Computed values

compound; symmetry; theory; result; experiment
lithium fluoroborate; I41/amd; GGA-PBE; calculated least direct gap 8.60 eV; -
ZrCoAl; Cmcm; r²SCAN; "shear modulus 69.4 GPa; Young's modulus 175 GPa"; -
GeCl3F; P21/c; r²SCAN+D4; volume 26.7 Å³ per atom; -
NaCr3S3; P63/m; r²SCAN+rVV10; volume 18.0 Å³ per atom; -
ReVBr6; P31m; r²SCAN+U; "largest atomic moment 2.35 μB; magnetisation 0.00 T"; -
Os6Re; Pnma; r²SCAN; "shear modulus 275 GPa; Young's modulus 679 GPa"; -
In3Ti5; P4/mmm; r²SCAN; "shear modulus 58 GPa; Young's modulus 148 GPa"; -
Li3IrTe6; R-3m; HSE06; calculated band gap 0.00 eV; -
NbAgCl6; R3; vdW-DF-cx; volume 25.3 Å³ per atom; -
TaLaSiO6; C2221; GGA-PBE; "density 5.72 g/cm³; energy above competing phases 42 meV/atom; cohesive energy 7.01 eV/atom"; -
RuLi3O4; P2/c; r²SCAN+rVV10; calculated least direct gap 1.49 eV; -
BaSrHf2O6; P42/mcm; r²SCAN+rVV10; "density 8.01 g/cm³; energy above competing phases 16 meV/atom; cohesive energy 7.17 eV/atom"; -
FeAlF6; Imma; r²SCAN+U; formation energy -3.23 eV per atom; -
MoGdGe; P4/nmm; r²SCAN; volume 20.3 Å³ per atom; -
monoclinic ScSr2SbO6; -; r²SCAN; net magnetic moment 0.00 μB per atom; -
TlCaHfF7; Cmcm; HSE06; "calculated least direct gap 6.87 eV; density 5.54 g/cm³; energy above competing phases -10 meV/atom"; -
Co3F10; P-1; r²SCAN+U; volume 12.9 Å³ per atom; -
Rh2NbAl; Fm-3m; GGA-PBE; "density 8.91 g/cm³; cohesive energy 6.10 eV/atom; states at Fermi level 1.40 per eV per atom"; -
TiAg2Se3; Cmm2; HSE06+D3; net magnetic moment 0.00 μB per atom; -
rubidium hexafluorozirconate; Fm-3m; r²SCAN0; calculated band gap 10.75 eV; -
MgPd2Al2; P-3m1; r²SCAN; "density 5.80 g/cm³; energy above competing phases 61 meV/atom; cohesive energy 4.13 eV/atom; states at Fermi level 0.35 per eV per atom"; -
beta′-molybdenum(VI) oxide; -; r²SCAN+U; net magnetic moment 0.00 μB per atom; -
Mg3Yb2CaSi3; Amm2; r²SCAN; bulk modulus 57 GPa; -
Hf2W3Fe; P63/mmc; r²SCAN; "density 15.45 g/cm³; cohesive energy 6.97 eV/atom; states at Fermi level 0.557 per eV per atom"; -
GaCe; Cmcm; GGA-PBE; volume 25.5 Å³ per atom; -
rhombohedral BFO; R3c; PBE+U; net magnetic moment 0.00 μB per atom; BiFeO3 (perovskite): saturation moment per atom = 0.01 μB (in a saturating field, 5 K, weak ferromagnetism of canted antiferromagnet, epitaxial film, SQUID magnetometry)
2H-WS2; P63/mmc; rev-vdW-DF2; net magnetic moment 0.00 μB per atom; -
NaYBr4; I41/a; optB86b-vdW; formation energy -1.74 eV per atom; -
MnCo3Li2O8; R-3m; a test of r²SCAN+U's magnetic order (no splitting calculated); mean altermagnetic splitting in HSE06 0.000 eV; -
Ta2Mn2La3O12; P1; GGA-PBE; "largest atomic moment 3.64 μB; magnetisation 0.01 T; size of the spin polarisation at Fermi level 8 %; lead of parallel spins over the best other order -10 meV per magnetic atom"; -
ClF2; P-1; r²SCAN+rVV10; "density 2.52 g/cm³; energy above competing phases 11 meV/atom; cohesive energy 1.69 eV/atom"; -
FeCa4O5; Cm; r²SCAN+U; volume 13.5 Å³ per atom; -